r2SCAN run on Mg2HgZn3S6 (space group No. 156) finished: ΔEf = -1.1 eV/atom